DFT results

Task: estimate the r²SCAN+rVV10 and r²SCAN result for Cd₄Se₃Te in P4̄3m.
Answer: electron Frohlich coupling 0.336, electron polaron binding 8.2 meV, electron polaron mass 0.094 m_e, hole Frohlich coupling 0.892, hole polaron binding 22 meV and hole polaron mass 0.88 m_e

Q: What does DFT-r2SCAN give for B₄Mg in Pnma?
A: The electron Frohlich coupling is 0.724, the electron polaron binding is 26 meV, the electron polaron mass is 0.65 m_e, the hole Frohlich coupling is 0.546, the hole polaron binding is 18 meV and the hole polaron mass is 0.29 m_e.

Q: What does r²SCAN+rVV10 and r²SCAN give for C₅H₈ClN₃ in C2/m?
A: The electron Frohlich coupling is 5.02, the electron polaron binding is 229 meV, the hole Frohlich coupling is 8.58 and the mean longitudinal polar phonon is 42 meV.

Task: estimate the r²SCAN+rVV10 and r²SCAN result for C₄H₃Cl₄O₄Rb in P1̄.
Answer: electron Frohlich coupling 6.24, hole Frohlich coupling 6.73 and mean longitudinal polar phonon 46 meV